- TiCoCuAl (space group P4mm): PW91 density of states within about 0.2 eV of the Fermi level 0.696 states/eV per atom, mean Fermi velocity 3.011 10⁵ m/s
- BiSnSbS4 (space group R3m), 2D slab, 2 layers: rev-vdW-DF2 (remark: doubtful) ionization potential 5.99 eV